{"formula": "ScIr2Ge", "sg": "I4/mmm", "xc": "RPA@r2SCAN", "energy of formation [eV per atom]": -0.70}
{"formula": "SiGeS4", "sg": "Pc", "case": "2/2 SL", "xc": "DFT-PBEsol", "energy of formation [eV per atom]": -0.50}
{"formula": "SrCaAu2Zn2", "sg": "Pmc21", "case": "1 + 1 superlattice", "xc": "SevenNet-l3i5 (machine-learned potential)", "energy of formation [eV per atom]": -0.60}
{"formula": "RhLaBC", "sg": "P4/nmm", "xc": "PET-OMAD-S (machine-learned potential)", "energy of formation [eV per atom]": -0.35}